Calculated properties

amorphous oxide of In and Ga in the atomic ratio 3:1, O atom (of those within 4 Å) whose 1s level changes most at an O vacancy (charge +2); r²SCAN with half a core hole (remark: such values missed their lab check; a learned potential made the glass; some sites aren't minima in HSE06; some sites include a lasting rearrangement of the glass); O K-edge centroid scatter (1σ, 35 sites) 0.35 eV; centre of gravity of the oxygen K-edge absorption spectrum in the range 528–548 eV (broadened by 1 eV, calibrated to the experimental ZnO peak), mean for the 7 sites with 2 In and 1 Ga nearest neighbours 538.73 eV; centre of gravity of the oxygen K-edge absorption spectrum in the range 528–548 eV (broadened by 1 eV, calibrated to the experimental ZnO peak), mean for the 6 sites with 2 In and 2 Ga nearest neighbours 538.72 eV; E_centroid (O K-edge XAS, 528–548 eV, 1 eV broadening, calibrated to expt. ZnO peak, avg. of the 6 sites bonded to 3 In) 538.39 eV; centre of gravity of the oxygen K-edge absorption spectrum in the range 528–548 eV (broadened by 1 eV, calibrated to the experimental ZnO peak), mean for the 6 sites with 3 In and 1 Ga nearest neighbours 538.44 eV; E_centroid (O K-edge XAS, 528–548 eV, 1 eV broadening, calibrated to expt. ZnO peak, avg. of the 8 sites bonded to 4 In) 538.11 eV